Relaxed structures from a DFT study of Cu substituting for Si at the coincidence interface of B20 CoSi(001) with O-terminated α-quartz SiO2(0001)

They can include metastable forms and reference structures, such as a clean host or a free molecule. Learned potentials proposed many of the starting structures, and made any amorphous part.

A slab (Co81CuO84Si115, net moment 17.9 μB), relaxed in r2SCAN with the first 53 atoms held:
281
Lattice="8.7644 0 0 -4.3822 17.5288 0 0 0 35.24" pbc="T T F"
Si 1.779 1.91 15.223
Si 1.935 6.838 15.227
Si 5.923 9.866 15.174
Si 1.665 12.05 15.224
Si -2.712 14.77 15.237
Si 5.79 0.029 15.268
Si 5.902 5.007 15.296
O 5.599 11.293 15.894
O 2.257 5.487 15.989
O 2.32 0.68 16.086
O -2.026 13.551 16.119
O 5.605 1.396 16.151
O 0.958 2.953 16.174
O -3.425 15.816 16.23
O 1.158 16.252 16.186
O 5.63 6.295 16.271
O 6.083 8.739 16.335
O 1.351 13.187 16.349
O 1.503 8 16.36
O 1.635 10.843 16.373
O 6.093 3.86 16.478
Si -2.283 12.115 17.011
Si 5.41 2.585 17.376
Si 5.689 7.503 17.513
Co 2.191 9.478 17.699
Si 1.246 11.928 17.727
Si 1.324 3.064 17.773
Si 1.353 16.142 17.834
Si -3.097 16.15 17.826
Co 2.169 0.791 17.932
Co 6.529 5.221 17.875
Co 2.159 5.287 17.875
Si 1.224 7.343 17.906
Co -2.199 9.685 18.043
Co 2.145 14.01 18.05
Co 6.538 0.801 18.093
Co -2.212 14.024 18.121
Si -0.047 0.686 18.599
Si -0.047 5.081 18.567
Si -0.059 9.455 18.641
Si 4.325 13.792 18.649
Co 3.506 2.916 18.703
Si 4.292 5.077 18.677
Si 4.324 9.534 18.676
Co -0.844 11.763 18.687
Si 4.316 0.619 18.761
Co 7.871 2.94 18.836
Co -0.959 7.318 18.767
Co 3.523 7.393 18.766
Si -0.055 13.936 18.759
Co 3.342 11.687 18.855
Co -0.933 16.084 18.909
Co 3.48 16.097 18.883
O 3.844 3.486 6.538
O -0.762 5.768 6.505
O 3.687 8.124 6.612
O -0.453 11.107 6.557
O -0.424 16.072 6.575
O 7.14 1.264 6.732
O 3.519 12.852 6.785
O 6.397 2.263 7.751
O 1.089 4.449 7.753
O 1.15 9.533 7.792
O 1.086 14.444 7.924
O 2.407 15.057 7.937
O 2.39 5.028 8.034
Si -0.182 5.533 7.993
Si 3.533 3.784 8.101
Si 3.532 8.798 8.072
O 2.457 10.097 8.08
Si -0.073 10.658 8.058
Si 3.468 13.759 8.116
Si -0.1 15.624 8.088
Si 7.651 1.363 8.268
O 4.854 14.474 8.536
O 0.301 2 8.614
O 4.868 9.467 8.674
O 0.432 6.815 8.754
O -1.312 9.953 8.81
O 2.895 2.535 8.916
O 4.761 4.419 8.932
O 7.418 4.908 8.927
O -1.332 14.919 8.85
O 0.47 11.82 9.036
O 0.451 16.808 9.041
O 3.005 7.641 9.076
O 7.364 0.18 9.315
O 2.986 12.825 9.347
Si -2.712 14.598 9.607
Si 1.509 2.2 9.673
Si 6.143 9.565 9.65
Si 6.117 4.527 9.796
Si 1.615 7.199 9.771
Si 1.658 12.228 10.035
Si 1.664 17.112 10.049
O 6.434 8.153 10.388
O -2.512 13.221 10.433
O 1.643 0.839 10.51
O 6.43 3.108 10.526
O 1.102 8.457 10.649
O 1.171 3.407 10.691
O -3.09 15.754 10.669
O 1.9 5.973 10.783
O 5.808 10.655 10.805
O 2.12 15.774 10.826
O 5.869 5.642 10.949
O 2.115 10.936 10.893
O 5.529 0.691 11.113
O 1.069 13.341 11.062
Si -2.838 12.09 11.519
Si -2.984 17.125 11.495
Si 1.472 4.675 11.627
Si 6.085 7.115 11.561
Si 1.506 9.65 11.633
Si 5.978 2.115 11.723
Si 1.543 14.668 11.844
O 4.731 7.598 12.31
O 4.551 12.432 12.309
O 0.101 4.942 12.449
O 0.128 10.05 12.371
O 4.407 17.284 12.362
O 4.729 2.75 12.513
O -1.695 17.085 12.466
O -1.658 12.008 12.643
O 0.27 15.274 12.616
O 7.235 1.897 12.723
O 2.69 4.417 12.651
O -1.486 7.053 12.67
O 2.619 9.189 12.702
O 2.717 14.291 12.895
Si 8.18 0.797 13.449
Si 3.839 8.403 13.371
Si -0.638 11.012 13.387
Si -0.651 16.327 13.415
Si 3.779 3.597 13.491
Si -0.538 6.01 13.468
Si 3.831 13.284 13.467
O 0.698 1.522 14.086
O 0.285 17.456 14.109
O 0.655 6.791 14.222
O 4.75 9.492 14.162
O 0.442 11.906 14.204
O 4.721 4.652 14.303
O 4.941 14.138 14.267
O -1.427 10.051 14.434
O 3.053 2.633 14.54
O 3.241 7.38 14.455
O 3.068 12.245 14.478
O -1.494 15.452 14.475
O 7.267 0.054 14.585
O 7.304 5.21 14.551
Co 1.252 2.036 20.023
Si 6.476 4.249 20.009
Si 2.148 4.276 20.018
Co 5.619 6.394 20.037
Si 2.136 8.646 20.028
Co 1.222 10.749 19.994
Co 5.622 2.052 20.085
Co 1.252 6.402 20.059
Si 6.48 8.626 20.071
Co 5.625 10.804 20.118
Si -2.288 12.988 20.096
Si 2.109 13.037 20.113
Co -3.169 15.182 20.119
Si -2.28 17.416 20.115
Si 2.132 17.416 20.125
Co 1.239 15.191 20.168
Si 3.478 2.075 20.885
Si 7.875 2.072 20.902
Si -0.894 6.439 20.863
Si 3.492 6.448 20.88
Si -0.916 10.828 20.862
Si 3.489 10.822 20.911
Si 3.488 15.207 20.948
Co 0.024 4.189 20.972
Co 4.374 4.195 20.952
Co 0.008 8.583 20.967
Co 4.384 8.579 20.982
Co 0.006 12.944 20.996
Co 4.361 12.95 21.033
Si -0.915 15.206 20.966
Co 0.011 17.356 21.038
Co 4.374 17.358 21.032
Co 2.167 0.76 22.25
Co 2.178 5.116 22.217
Co 6.566 5.115 22.186
Co -2.212 9.498 22.232
Co 2.183 9.515 22.207
Co 6.572 0.765 22.268
Si 1.31 2.882 22.303
Si 5.669 2.891 22.295
Si 1.31 7.25 22.274
Si 5.693 7.251 22.286
Si 1.29 11.627 22.299
Si 5.7 11.64 22.338
Co -2.22 13.877 22.262
Co 2.191 13.881 22.28
Si -3.089 16.026 22.333
Si 1.298 16.037 22.365
Si -0.073 5.085 23.094
Si 4.313 5.074 23.097
Co -0.942 7.314 23.138
Co 3.45 7.305 23.139
Si -0.094 9.464 23.098
Si 4.33 9.451 23.13
Si -0.084 13.839 23.125
Si -0.074 0.699 23.165
Si 4.278 0.696 23.169
Co 3.442 2.936 23.169
Co 7.788 2.953 23.16
Co -0.937 11.684 23.185
Co 3.425 11.695 23.176
Si 4.322 13.829 23.17
Co -0.965 16.108 23.181
Co 3.414 16.085 23.211
Co 5.607 2.004 24.422
Co 1.25 6.38 24.415
Co 5.637 6.376 24.422
Co 1.281 10.714 24.39
Co 1.24 2.024 24.451
Si 2.122 4.237 24.5
Si 6.511 4.261 24.532
Si 2.163 8.615 24.454
Si 6.522 8.624 24.525
Co 5.635 10.763 24.479
Co 1.26 15.133 24.461
Co -3.146 15.158 24.462
Si 2.114 12.944 24.565
Si -2.246 13 24.571
Si -2.284 17.387 24.608
Si 2.105 17.358 24.649
Si -0.955 15.166 25.213
Si 3.475 2.075 25.343
Si 7.878 2.091 25.311
Co -0.009 4.232 25.336
Co 4.378 4.221 25.343
Si 3.528 6.442 25.321
Si -0.871 6.456 25.317
Co 0.005 8.603 25.297
Co -0.051 13.042 25.328
Co 4.393 8.558 25.355
Si 3.502 10.847 25.369
Si -0.796 10.851 25.42
Co 4.414 12.952 25.406
Si 3.565 15.175 25.395
Co -0.036 17.355 25.441
Co 4.322 17.391 25.357
Co 6.482 0.952 26.642
Co 2.173 5.152 26.585
Co 6.558 5.195 26.622
Si 1.312 7.336 26.625
Co -2.182 9.526 26.634
Co 2.224 9.464 26.577
Co 2.195 13.806 26.6
Co 2.147 0.81 26.695
Co 1.065 11.498 26.797
Co -2.218 13.933 26.76
Si 1.249 2.948 26.897
Si 5.665 7.296 26.944
Si 5.63 3.054 26.989
Si 5.736 11.664 26.952
Co 0.315 15.225 27.038
Co 2.437 16.227 27.061
Co -3.751 16.04 27.285
Co 7.833 2.987 27.449
Si -1.543 16.322 27.431
Si -0.126 0.802 27.457
Si 4.37 0.869 27.514
Co 3.439 3.009 27.476
Si 4.306 5.16 27.531
Co -0.835 7.347 27.496
Co 3.416 7.303 27.494
Si -0.057 9.495 27.535
Si 4.364 9.453 27.533
Co 3.521 11.61 27.507
Si -0.079 5.075 27.592
Si 4.264 13.818 27.614
Si -0.272 13.128 27.655
Si 1.557 6.377 28.747
Si 1.93 10.489 28.747
Cu 1.808 12.885 28.732

A slab (Co81O84Si116, net moment 17.3 μB), relaxed in r2SCAN with the first 53 atoms held:
281
Lattice="8.7644 0 0 -4.3822 17.5288 0 0 0 35.24" pbc="T T F"
Si 1.779 1.91 15.223
Si 1.935 6.838 15.227
Si 5.923 9.866 15.174
Si 1.665 12.05 15.224
Si -2.712 14.77 15.237
Si 5.79 0.029 15.268
Si 5.902 5.007 15.296
O 5.599 11.293 15.894
O 2.257 5.487 15.989
O 2.32 0.68 16.086
O -2.026 13.551 16.119
O 5.605 1.396 16.151
O 0.958 2.953 16.174
O -3.425 15.816 16.23
O 1.158 16.252 16.186
O 5.63 6.295 16.271
O 6.083 8.739 16.335
O 1.351 13.187 16.349
O 1.503 8 16.36
O 1.635 10.843 16.373
O 6.093 3.86 16.478
Si -2.283 12.115 17.011
Si 5.41 2.585 17.376
Si 5.689 7.503 17.513
Co 2.191 9.478 17.699
Si 1.246 11.928 17.727
Si 1.324 3.064 17.773
Si 1.353 16.142 17.834
Si -3.097 16.15 17.826
Co 2.169 0.791 17.932
Co 6.529 5.221 17.875
Co 2.159 5.287 17.875
Si 1.224 7.343 17.906
Co -2.199 9.685 18.043
Co 2.145 14.01 18.05
Co 6.538 0.801 18.093
Co -2.212 14.024 18.121
Si -0.047 0.686 18.599
Si -0.047 5.081 18.567
Si -0.059 9.455 18.641
Si 4.325 13.792 18.649
Co 3.506 2.916 18.703
Si 4.292 5.077 18.677
Si 4.324 9.534 18.676
Co -0.844 11.763 18.687
Si 4.316 0.619 18.761
Co 7.871 2.94 18.836
Co -0.959 7.318 18.767
Co 3.523 7.393 18.766
Si -0.055 13.936 18.759
Co 3.342 11.687 18.855
Co -0.933 16.084 18.909
Co 3.48 16.097 18.883
O 3.843 3.487 6.537
O -0.761 5.769 6.503
O 3.688 8.125 6.61
O -0.45 11.113 6.556
O -0.418 16.078 6.574
O 7.139 1.264 6.729
O 3.516 12.85 6.782
O 6.395 2.262 7.749
O 1.088 4.449 7.747
O 1.148 9.532 7.787
O 1.083 14.44 7.924
O 2.404 15.054 7.934
O 2.387 5.026 8.038
Si -0.183 5.531 7.991
Si 3.531 3.782 8.1
Si 3.53 8.797 8.07
O 2.455 10.095 8.081
Si -0.075 10.657 8.057
Si 3.465 13.757 8.114
Si -0.1 15.623 8.086
Si 7.649 1.361 8.266
O 4.852 14.471 8.534
O 0.298 1.998 8.614
O 4.865 9.466 8.675
O 0.429 6.811 8.756
O -1.315 9.949 8.803
O -1.336 14.915 8.842
O 2.893 2.53 8.912
O 4.758 4.415 8.934
O 7.415 4.905 8.922
O 0.467 11.814 9.041
O 0.447 16.805 9.044
O 3.002 7.638 9.072
O 7.36 0.178 9.311
O 2.983 12.823 9.345
Si 6.142 9.564 9.648
Si -2.714 14.599 9.603
Si 1.507 2.201 9.671
Si 6.116 4.525 9.794
Si 1.613 7.2 9.771
Si 1.657 12.228 10.036
Si 1.663 17.11 10.048
O 6.434 8.154 10.387
O -2.513 13.225 10.435
O 1.639 0.846 10.517
O 6.43 3.107 10.525
O 1.101 8.464 10.641
O 1.17 3.416 10.681
O -3.089 15.759 10.661
O 1.897 5.981 10.79
O 5.811 10.657 10.801
O 2.121 15.774 10.826
O 5.87 5.641 10.947
O 2.116 10.939 10.898
O 5.529 0.69 11.112
O 1.067 13.343 11.061
Si -2.836 12.09 11.518
Si -2.984 17.125 11.494
Si 1.473 4.677 11.626
Si 6.087 7.114 11.56
Si 1.507 9.65 11.632
Si 5.98 2.113 11.723
Si 1.545 14.668 11.844
O 4.736 7.594 12.314
O 4.554 12.429 12.31
O 0.131 10.047 12.375
O 4.409 17.278 12.365
O 4.734 2.747 12.517
O 0.105 4.936 12.454
O -1.692 17.082 12.463
O 2.695 4.414 12.645
O -1.655 12.007 12.641
O 0.273 15.273 12.619
O 7.239 1.893 12.72
O -1.481 7.05 12.666
O 2.622 9.183 12.696
O 2.72 14.288 12.892
Si 8.181 0.794 13.449
Si 3.841 8.401 13.371
Si -0.637 11.011 13.387
Si -0.649 16.326 13.415
Si 3.78 3.595 13.49
Si -0.537 6.008 13.468
Si 3.833 13.282 13.467
O 0.699 1.52 14.086
O 0.284 17.456 14.11
O 0.656 6.791 14.222
O 4.75 9.492 14.162
O 0.442 11.906 14.204
O 4.721 4.652 14.303
O 4.941 14.137 14.267
O -1.427 10.051 14.434
O 3.053 2.634 14.54
O 3.241 7.379 14.456
O 3.068 12.245 14.478
O -1.494 15.452 14.475
O 7.267 0.054 14.585
O 7.304 5.21 14.551
Co 1.252 2.032 20.029
Si 6.478 4.248 20.011
Si 2.148 4.276 20.02
Co 5.619 6.394 20.037
Si 2.134 8.644 20.027
Co 1.222 10.749 19.992
Co 5.622 2.049 20.09
Co 1.256 6.402 20.057
Si 6.481 8.625 20.07
Co 5.624 10.802 20.116
Si -2.289 12.988 20.093
Si 2.108 13.038 20.11
Co -3.168 15.184 20.118
Si -2.278 17.416 20.115
Si 2.132 17.416 20.128
Co 1.239 15.194 20.168
Si 3.481 2.077 20.888
Si 7.874 2.074 20.907
Si -0.891 6.437 20.861
Si 3.489 6.445 20.879
Si -0.916 10.825 20.858
Si 3.488 10.821 20.906
Si 3.488 15.21 20.948
Co 0.025 4.189 20.97
Co 4.377 4.194 20.953
Co 0.008 8.583 20.964
Co 4.382 8.577 20.982
Co 0.005 12.948 20.991
Co 4.359 12.952 21.029
Si -0.914 15.207 20.968
Co 0.008 17.354 21.049
Co 4.378 17.362 21.036
Co 2.178 5.114 22.222
Co 6.566 5.114 22.187
Co -2.22 9.496 22.233
Co 2.187 9.514 22.205
Co 2.177 0.76 22.254
Co 6.571 0.762 22.275
Si 1.31 2.883 22.31
Si 5.671 2.889 22.304
Si 1.308 7.246 22.272
Si 5.691 7.248 22.283
Si 1.289 11.626 22.286
Si 5.693 11.638 22.328
Co -2.223 13.879 22.257
Co 2.189 13.879 22.276
Si -3.083 16.031 22.331
Si 1.295 16.032 22.374
Si -0.07 5.085 23.093
Si 4.312 5.071 23.097
Co -0.943 7.312 23.136
Co 3.446 7.305 23.14
Si 4.325 9.446 23.133
Si -0.096 9.455 23.087
Si -0.086 13.841 23.121
Si -0.075 0.703 23.173
Si 4.286 0.691 23.193
Co 3.442 2.928 23.176
Co 7.798 2.954 23.16
Co -0.943 11.675 23.162
Co 3.427 11.694 23.175
Si 4.32 13.84 23.16
Co -0.961 16.11 23.192
Co 3.41 16.093 23.208
Co 5.61 2.017 24.431
Co 1.248 6.384 24.417
Co 5.633 6.379 24.42
Co 1.282 10.704 24.368
Co 1.249 2.018 24.461
Si 2.123 4.237 24.498
Si 6.512 4.26 24.53
Si 2.158 8.611 24.464
Si 6.508 8.615 24.523
Co 5.622 10.764 24.48
Si -2.256 13.01 24.52
Co 1.267 15.117 24.479
Co -3.144 15.175 24.453
Si 2.098 12.93 24.555
Si -2.273 17.38 24.637
Si 2.096 17.362 24.663
Si -0.909 15.161 25.246
Si 3.481 2.069 25.349
Si 7.875 2.099 25.311
Co -0.005 4.239 25.337
Co 4.378 4.226 25.34
Si 3.526 6.448 25.32
Si -0.875 6.457 25.312
Co -0.004 8.606 25.301
Si -0.82 10.817 25.348
Co -0.075 13.018 25.299
Co 4.379 8.566 25.358
Si 3.467 10.851 25.371
Co 4.418 12.933 25.368
Si 3.569 15.191 25.382
Co 4.317 17.397 25.366
Co -0.04 17.331 25.475
Co 2.178 5.159 26.578
Co 6.556 5.202 26.619
Co -2.209 9.523 26.63
Co 2.202 9.464 26.584
Co 2.266 13.777 26.581
Co 2.172 0.791 26.731
Co 6.506 0.959 26.663
Si 1.297 7.335 26.652
Co -2.306 13.978 26.679
Co 0.971 11.453 26.793
Si 1.261 2.952 26.894
Si 5.652 7.299 26.936
Si 5.635 11.623 26.942
Si 5.644 3.063 26.978
Co 2.26 16.168 26.999
Co 0.155 14.765 27.231
Co -3.772 16.071 27.28
Si -1.495 16.271 27.392
Si -0.106 0.837 27.459
Si 4.397 0.92 27.515
Co 3.446 3.027 27.466
Co 7.847 3.012 27.453
Si 4.31 5.171 27.527
Co 3.408 7.312 27.496
Co -0.859 7.353 27.486
Si -0.068 9.487 27.54
Si 4.328 9.466 27.543
Co 3.409 11.67 27.526
Si -0.772 12.638 27.511
Si -0.07 5.103 27.59
Si 4.311 13.826 27.559
Si 1.406 13.014 28.51
Si 1.654 6.309 28.755
Si 1.825 10.572 28.817

A slab (Co81O84Si116, net moment 16.8 μB), relaxed in r2SCAN with the first 53 atoms held:
281
Lattice="8.7644 0 0 -4.3822 17.5288 0 0 0 35.24" pbc="T T F"
Si 1.779 1.91 15.223
Si 1.935 6.838 15.227
Si 5.923 9.866 15.174
Si 1.665 12.05 15.224
Si -2.712 14.77 15.237
Si 5.79 0.029 15.268
Si 5.902 5.007 15.296
O 5.599 11.293 15.894
O 2.257 5.487 15.989
O 2.32 0.68 16.086
O -2.026 13.551 16.119
O 5.605 1.396 16.151
O 0.958 2.953 16.174
O -3.425 15.816 16.23
O 1.158 16.252 16.186
O 5.63 6.295 16.271
O 6.083 8.739 16.335
O 1.351 13.187 16.349
O 1.503 8 16.36
O 1.635 10.843 16.373
O 6.093 3.86 16.478
Si -2.283 12.115 17.011
Si 5.41 2.585 17.376
Si 5.689 7.503 17.513
Co 2.191 9.478 17.699
Si 1.246 11.928 17.727
Si 1.324 3.064 17.773
Si 1.353 16.142 17.834
Si -3.097 16.15 17.826
Co 2.169 0.791 17.932
Co 6.529 5.221 17.875
Co 2.159 5.287 17.875
Si 1.224 7.343 17.906
Co -2.199 9.685 18.043
Co 2.145 14.01 18.05
Co 6.538 0.801 18.093
Co -2.212 14.024 18.121
Si -0.047 0.686 18.599
Si -0.047 5.081 18.567
Si -0.059 9.455 18.641
Si 4.325 13.792 18.649
Co 3.506 2.916 18.703
Si 4.292 5.077 18.677
Si 4.324 9.534 18.676
Co -0.844 11.763 18.687
Si 4.316 0.619 18.761
Co 7.871 2.94 18.836
Co -0.959 7.318 18.767
Co 3.523 7.393 18.766
Si -0.055 13.936 18.759
Co 3.342 11.687 18.855
Co -0.933 16.084 18.909
Co 3.48 16.097 18.883
O 3.845 3.489 6.537
O -0.762 5.772 6.505
O 3.69 8.129 6.609
O -0.453 11.114 6.559
O -0.417 16.08 6.576
O 7.137 1.27 6.73
O 3.518 12.853 6.783
O 1.086 4.449 7.75
O 6.392 2.265 7.751
O 1.146 9.533 7.787
O 1.081 14.44 7.927
O 2.401 15.054 7.935
O 2.386 5.027 8.036
Si -0.185 5.532 7.993
Si 3.53 3.783 8.099
Si 3.529 8.799 8.071
O 2.453 10.096 8.082
Si -0.077 10.657 8.059
Si 3.464 13.758 8.115
Si -0.103 15.623 8.088
Si 7.646 1.365 8.267
O 4.848 14.475 8.538
O 0.294 2.002 8.617
O 4.862 9.468 8.678
O 0.428 6.812 8.758
O -1.317 9.949 8.804
O -1.339 14.916 8.842
O 2.89 2.531 8.911
O 4.757 4.416 8.934
O 7.413 4.907 8.923
O 0.465 11.813 9.044
O 0.445 16.804 9.048
O 3.002 7.638 9.07
O 7.358 0.18 9.31
O 2.982 12.823 9.344
Si -2.715 14.598 9.605
Si 1.506 2.2 9.671
Si 6.141 9.564 9.65
Si 6.114 4.526 9.796
Si 1.614 7.199 9.771
Si 1.656 12.227 10.038
Si 1.662 17.111 10.049
O 6.433 8.152 10.386
O -2.514 13.221 10.432
O 1.64 0.84 10.509
O 6.429 3.107 10.526
O 1.104 8.461 10.644
O 1.172 3.41 10.689
O -3.087 15.754 10.669
O 1.9 5.977 10.787
O 5.811 10.654 10.806
O 2.122 15.774 10.827
O 5.868 5.641 10.949
O 2.117 10.939 10.9
O 5.529 0.69 11.114
O 1.067 13.343 11.062
Si -2.837 12.09 11.519
Si -2.984 17.125 11.494
Si 1.473 4.677 11.627
Si 6.084 7.114 11.561
Si 1.506 9.65 11.634
Si 5.978 2.115 11.723
Si 1.544 14.669 11.844
O 4.732 7.597 12.31
O 4.552 12.432 12.309
O 0.102 4.941 12.449
O 0.128 10.048 12.372
O 4.407 17.283 12.362
O 4.731 2.75 12.514
O -1.695 17.088 12.467
O -1.657 12.009 12.643
O 0.27 15.277 12.615
O 7.236 1.896 12.723
O 2.692 4.417 12.65
O -1.485 7.052 12.669
O 2.618 9.186 12.703
O 2.717 14.289 12.895
Si 8.18 0.796 13.449
Si 3.839 8.402 13.372
Si -0.637 11.011 13.387
Si -0.651 16.328 13.415
Si 3.779 3.597 13.491
Si -0.538 6.01 13.468
Si 3.831 13.283 13.467
O 0.698 1.521 14.087
O 0.284 17.456 14.11
O 0.655 6.791 14.222
O 4.751 9.492 14.162
O 0.443 11.906 14.204
O 4.721 4.652 14.303
O 4.94 14.138 14.267
O -1.427 10.052 14.434
O 3.053 2.633 14.54
O 3.242 7.379 14.457
O 3.068 12.245 14.478
O -1.494 15.452 14.474
O 7.267 0.054 14.585
O 7.304 5.21 14.551
Co 1.254 2.031 20.021
Si 6.476 4.248 20.003
Si 2.147 4.277 20.013
Co 5.619 6.399 20.032
Si 2.136 8.65 20.027
Co 1.221 10.752 19.996
Co 5.623 2.049 20.085
Co 1.257 6.408 20.051
Si 6.481 8.63 20.071
Co 5.622 10.804 20.121
Si -2.288 12.988 20.098
Si 2.113 13.039 20.118
Co -3.168 15.177 20.126
Si -2.278 17.412 20.118
Si 2.131 17.413 20.126
Co 1.238 15.188 20.17
Si 3.479 2.07 20.882
Si 7.876 2.068 20.898
Co 4.377 4.194 20.943
Si -0.89 6.441 20.856
Si 3.492 6.449 20.874
Si -0.916 10.831 20.864
Si 3.486 10.827 20.917
Co 0.023 4.186 20.958
Co 0.009 8.593 20.964
Co 4.38 8.585 20.983
Co 0.01 12.944 21.005
Co 4.362 12.952 21.039
Si -0.915 15.206 20.972
Si 3.489 15.206 20.952
Co 0.012 17.351 21.044
Co 4.377 17.355 21.034
Co 2.183 5.111 22.206
Co 6.563 5.114 22.175
Co -2.213 9.503 22.232
Co 2.183 9.517 22.215
Co 2.166 0.755 22.255
Co 6.573 0.761 22.268
Si 1.308 2.873 22.292
Si 5.67 2.889 22.29
Si 1.316 7.256 22.256
Si 5.696 7.256 22.273
Si 1.295 11.634 22.314
Si 5.69 11.641 22.344
Co -2.222 13.877 22.268
Co 2.189 13.89 22.287
Si -3.093 16.021 22.352
Si 1.297 16.032 22.376
Co 7.793 2.951 23.147
Si -0.077 5.085 23.066
Si 4.318 5.072 23.081
Co -0.941 7.32 23.117
Co 3.451 7.32 23.131
Si -0.089 9.466 23.101
Si 4.33 9.461 23.137
Si -0.076 13.846 23.134
Si -0.073 0.693 23.168
Si 4.275 0.689 23.18
Co 3.449 2.917 23.158
Co -0.941 11.69 23.178
Co 3.411 11.69 23.19
Si 4.318 13.827 23.187
Co -0.966 16.106 23.192
Co 3.42 16.079 23.209
Co 5.608 2.012 24.415
Si 2.113 4.219 24.422
Co 1.248 6.375 24.367
Co 5.645 6.386 24.402
Co 1.283 10.715 24.409
Co 1.239 2.017 24.457
Si 6.52 4.27 24.517
Si 2.162 8.613 24.488
Si 6.524 8.628 24.512
Co 5.641 10.767 24.486
Co 1.295 15.132 24.477
Co -3.153 15.162 24.492
Si -2.251 13.002 24.581
Si 2.142 12.957 24.634
Si -2.288 17.377 24.628
Si 2.101 17.388 24.611
Si -0.928 15.147 25.211
Si 7.871 2.113 25.297
Co -0.009 4.246 25.316
Co 4.392 4.225 25.332
Si -0.881 6.472 25.285
Si 3.544 6.457 25.285
Co 0.01 8.603 25.304
Co -0.035 13.021 25.314
Si 3.474 2.1 25.354
Co 4.396 8.55 25.358
Si 3.478 10.794 25.379
Si -0.81 10.866 25.389
Co 4.394 12.931 25.418
Si 3.532 15.117 25.413
Co 4.3 17.393 25.373
Co -0.031 17.355 25.479
Co 2.187 5.132 26.453
Co 6.583 5.22 26.619
Si 1.286 7.167 26.569
Co -2.173 9.518 26.628
Co 2.161 0.812 26.719
Co 6.483 1.014 26.654
Co 2.212 9.363 26.672
Co 1.178 11.453 26.839
Co 2.183 13.698 26.838
Co -2.177 13.916 26.787
Co 2.215 16.283 26.798
Si 1.249 2.946 26.872
Si 5.693 7.325 26.946
Si 5.757 11.63 26.922
Si 5.641 3.084 26.97
Co 0.236 15.138 27.097
Co -3.897 16.031 27.328
Co 7.857 3.047 27.449
Si -1.611 16.285 27.379
Si -0.121 0.851 27.451
Si 4.362 0.95 27.516
Co 3.409 3.123 27.515
Si 4.422 5.202 27.482
Co 3.365 7.242 27.536
Co -0.77 7.372 27.502
Si 4.376 9.4 27.549
Si -0.056 9.591 27.482
Co 3.512 11.569 27.509
Si 0.002 5.139 27.576
Si -0.231 13.004 27.598
Si 4.453 13.651 27.648
Si 2.883 15.189 28.613
Si 2.387 5.233 28.756
Si 1.426 8.063 28.761
